Computed values

Q: What does DFT (r2SCAN) give for the (101) surface of SrPtIn (space group Pnma) (remark: on (101), next to In, Pt and Sr)?
A: The dissociative chemisorption energy of N2 with fragments on neighbouring sites at the r²SCAN level is 2.07 eV.

Q: What does DFT (r2SCAN) give for a neutral In vacancy in KAgIn (space group P21/m)?
A: The change in net magnetic moment per vacancy is 0.00 μB.

Q: What does r2SCAN+rVV10 give for Lu2Ni2Al (space group Immm)?
A: The density is 9.50 g/cm³, the energy above the convex hull of competing phases is -22 meV per atom, the energy of cohesion is 5.13 eV/atom and the density of states at the Fermi energy is 0.52 per eV per atom.

Q: What does r2SCAN+rVV10 give for CaSc2O4 (space group Pnma)?
A: The magnetization M is 0.00 μB/atom.

Task: estimate the DFT (r2SCAN) result for Re3Ni (space group Pm-3m).
Answer: density 18.80 g/cm³, energy above the convex hull of competing phases 130 meV per atom, energy of cohesion 6.81 eV/atom and density of states at the Fermi energy 0.60 per eV per atom

Task: estimate the DFT (r2SCAN) result for ZrCoBC (space group P4/nmm) (remark: the magnetic order is undecided).
Answer: site magnetic moment (max.) 0.14 μB, μ_0M_s 0.03 T, unsigned degree of spin polarisation at E_F 29 % and E(lowest non-FM order) − E(FM) 1 meV per magnetic atom

Task: estimate the DFT (r2SCAN) result for a dilute Ga solute in CrB-type YGe (space group Cmcm).
Answer: dissolution energy of gallium -0.54 eV, enthalpy of solution of Ga at saturation 0.01 eV and ΔV per Ga atom 1.8 Å^3

Task: estimate the PBE0 result for Ba17SrCa9O27 (space group P3m1).
Answer: heat of formation -2.66 eV/atom

Task: estimate the DFT (r2SCAN) result for MnNi6As (space group P4/mmm).
Answer: K_0 190 GPa

Task: estimate the DFT (r2SCAN) result for Mn2FeGe (space group F-43m).
Answer: cell volume per atom 12.9 Å3/atom

Q: What does DFT (r2SCAN) give for BaAlBO4 (space group Cm)?
A: The magnetization M is 0.00 μB/atom.

Task: estimate the r2SCAN, against HSE06's band edges result for Sn substituting for Al (SnAl) in Sr2Al2O5 (space group Ima2).
Answer: donor level below the CBM 1.50 eV, acceptor level position above E_v 3.07 eV and deepest defect level measured from the nearest band edge 1.50 eV